Calculated properties

Within PBEsol, CoAl5 (P-3m1) is found to have a density of states within about 0.4 eV of the Fermi level of 0.512 states/eV per atom, a spin polarisation near the Fermi level of -13.78 % and a largest spin moment on one atom of 0.542 μB.
The point defect Zn_In in In4Ga3AlSe8 (#111) (1 in 8) was studied in r²SCAN, where its density of states within about 0.4 eV of the Fermi level equals 0.073 states/eV per atom.
Within rev-vdW-DF2, LiYI4 (#10) is found to have a volume of 36.6 Å³/atom.
The (0001) surface of IrCo (R-3m) (8.3 Å film) was studied in PBEsol, where its density of states within about 0.2 eV of the Fermi level equals 1.535 states/eV per atom, its spin polarisation near the Fermi level equals -34.07 % and its largest spin moment on one atom equals 1.816 μB.
Within HSE06, Na3Ag2AuC6 (#12) is found to have a mean distance from Ag to its 2 nearest neighbours of 2.046 Å.
Sc5In3N8 (#47) was studied in PBEsol, where its calculated widest gap near the Fermi level equals 0.726 eV and its calculated gap between filled and empty levels equals 0.726 eV.
Within PET-MAD-S 1.6 (machine-learned potential), Ag7Al3 (#2) is found to have a shear modulus (Hill average) of 19.91 GPa, a Young's modulus (Hill average) of 55.57 GPa, a Poisson's ratio (Hill average) of 0.395, a longitudinal speed of sound in a polycrystal of 3.705 km/s, a transverse speed of sound in a polycrystal of 1.542 km/s and an elastic Debye temperature of 203.7 K.
Within r²SCAN, the point defect Bi_Ca in infinite-layer CaCuO2 (1 in 8) is found to have a lattice constant a of 3.862 Å, a lattice constant c of 3.175 Å, a mean distance from the doped site to its 8 nearest neighbours of 2.496 Å and a change in volume per atom of 1.847 %.
Within MS2, the point defect N_i^× in TaMoCN (#156) (32-atom cell) is found to have a density of states within about 0.4 eV of the Fermi level of 0.312 states/eV per atom.
Within vdW-DF3-opt1, the Sc2RhGeSi (001) surface (#12) (8.4 Å film) (remark: doubtful: it includes the strain energy of another functional's geometry) is found to have a surface energy of 1.52 J/m2.
Within optPBE-vdW, Bi2Sb3GaTe9 (Cm) is found to have a density of states within about 0.4 eV of the Fermi level of 0.202 states/eV per atom.
Within r2SCAN+rVV10, the SrBe2N2 (100) surface (#140) (11.2 Å film) is found to have a surface energy of 2.44 J/m2.
the FeCoNi3 (110) surface (#107) (5.2 Å film) was studied in HISS (remark: doubtful: the cells may be in different spin or electronic states, so their differences needn't come from the stated change), where its magnetic moment equals 1.53 μB/atom.
BeAg2I4 (#121) was studied in HSE06, where its formation energy equals -0.60 eV/atom.
The point defect v_Br^× in Zn2PBr (#115) (32-atom cell, from the pure elements) was studied in r2SCAN+D3(BJ)-ATM (remark: doubtful: it includes the strain energy of another functional's geometry), where its formation energy equals 4.18 eV.
Within rev-vdW-DF2, Ga4Ge4TeS3 (#6) is found to have a calculated band gap of 0.19 eV.
Within PBEsol, Pd8AgTe2 (#12) is found to have a shortest distance between two atoms of 2.597 Å.
Within PBEsol, a neutral N interstitial in CaPtN (P42/mmc) (24-atom cell, from the pure elements) (remark: doubtful) is found to have a formation energy of 1.95 eV.
The point defect v_K^× (10-fold site) in K3MnH5 (#140) (36-atom cell, from the pure elements) was studied in MACE-MPA-0 (machine-learned potential) (remark: not the ground state), where its formation energy equals 1.12 eV.
the SrAu6Si (10-10) surface (#166) (9.7 Å film) was studied in r2SCAN+rVV10 (remark: doubtful), where its density of states within about 0.2 eV of the Fermi level equals 0.328 states/eV per atom.
the YbNiGa (001) surface (#62) (14.7 Å film) was studied in HSE06, where its density of states within about 0.2 eV of the Fermi level equals 0.503 states/eV per atom.
Within HISS, a (110) film of Al2SbBi (about 9 Å thick, with P for the outermost Bi) is found to have an electron affinity of 4.01 eV.
The point defect I_Se (site 1 of 8) in Ta2WMoSe8 (#156) (1 in 24) was studied in r2SCAN+D3(BJ), where its density of states within about 0.4 eV of the Fermi level equals 0.324 states/eV per atom.
Within PET-OMat-S (machine-learned potential), the point defect Se_Te^× (site 1 of 2) in Ge4SeTe3 (#6) (32-atom cell, from the pure elements) is found to have a formation energy of -0.21 eV.